Calculated properties

formula, symmetry, system, functional, remark, result, lab value
W2MoS5Se, Cm, "two-dimensional structure, 2-layer stack", PBE+D3(BJ), -, cleavage energy 0.6 J/m2, -
AlGa3PAs2Sb, P1, "neutral native P interstitial (P_i), 32-atom supercell, elemental reference states", PBE+D3, doubtful: it includes the strain energy of another functional's geometry, formation energy 2.6 eV, -
WMoS4, P-6m2, "substitutional Sc impurity at the W site (ScW), on 1 of 4 sublattice sites", PBE+D3(BJ), "doubtful: the moment doesn't fit the electron count, so bands are partly filled on this k-mesh", calculated gap between filled and empty levels 0.000 eV, -
Si2GeO6, C2, -, DFT (PBE), -, mean distance from Si to its 4 nearest neighbours 1.632 Å; mean distance from Ge to its 4 nearest neighbours 1.755 Å, -
ZrTiGeSi3, C2, "(100) surface, d_slab = 4.3 Å", PET-MAD-S 1.6 (machine-learned potential), -, surface energy 1.3 J/m2, -
TaN (tantalum(III) nitride), P63/mmc, -, r²SCAN+rVV10, doubtful: it includes the strain energy of another functional's geometry, formation energy -1.2 eV/atom, "TaN (phase not stated): formation enthalpy = -58.2 kcal/mol, or -1.26 eV/atom (298 K)"
HfTiMo2Si4, C2/m, "(100) surface, 18.8 Å film", optB88-vdW, doubtful, density of states within about 0.2 eV of the Fermi level 0.366 states/eV per atom, -
D019 WIr3, P63/mmc, "(0001) surface, d_slab = 8.8 Å", MACE-MPA-0 (machine-learned potential), -, surface energy 2.5 J/m2, -
Li3AlGa2O6, C2/m, -, DFT (PBE), doubtful: it includes the strain energy of another functional's geometry, energy of mixing from LiGaO2 and LiAlO2 in the R-3m structure 8.522 meV/atom, -
Si4GeSn3, P2, "substitutional Sb impurity at the Sn site (SbSn) (next to 2 Si and 2 Sn), on 1 of 12 sublattice sites", DFT (PBE), -, substitution energy 0.3 eV, -
GaIn2P2As, P3m1, "substitutional Cd impurity at the Ga site (CdGa), on 1 of 4 sublattice sites", PBE+D3(BJ), -, substitution energy 1.2 eV, -
Sn4S7Se, P1, "neutral Se-on-Sn antisite (site 3 of 4), 24-atom cell", r²SCAN+D3(BJ), -, mean outward shift of the defect site's first shell of neighbours -0.018 Å; largest shift of a host atom 0.024 Å, -